r2SCAN meta-GGA gives Rb₂LaSbTe₃S in Pm, No. 6 an average Rb-site bond length (first coordination sphere) of 3.598 Å.